First-principles data

DFT-LDA run on Au2Ni3Sb2 (space group Cm) finished: electronic density of states near the Fermi level (within about 0.2 eV) = 0.550 states/eV per atom
WC run on Co4HfZrSi4 (space group C2/m), -0.75% [001] uniaxial strain finished: electronic density of states near the Fermi level (within about 0.2 eV) = 0.527 states/eV per atom
DFT (PBE) run on WCoSi4 (space group P4/mmm) finished: electronic density of states near the Fermi level (within about 0.2 eV) = 0.291 states/eV per atom
DFT (PBE) run on SrMgH4 (space group P4/mmm) finished: electronic density of states near the Fermi level (within about 0.2 eV) = 0.052 states/eV per atom
r2SCAN+rVV10 run on Y3TiO6 (space group P-62m), biaxial ε_∥ = +1%, (0001) plane finished: electronic density of states near the Fermi level (within about 0.2 eV) = 0.399 states/eV per atom, spin polarization around the Fermi energy = 77.61 %, maximum spin magnetic moment on a single atom = 0.675 Bohr magnetons
rSCAN run on ScNbN2I2 (space group P-6m2) (remark: doubtful: the average over energy may be far from the value at the Fermi level itself, and can even change the other way) finished: electronic density of states near the Fermi level (within about 0.2 eV) = 0.695 states/eV per atom
DFT (PBEsol) run on PtGe3Se3Te (space group P4/mmm) (remark: doubtful) finished: electronic density of states near the Fermi level (within about 0.2 eV) = 0.251 states/eV per atom
DFT (PBEsol) run on Sn2GeC (space group P-4m2) (remark: doubtful) finished: electronic density of states near the Fermi level (within about 0.2 eV) = 0.181 states/eV per atom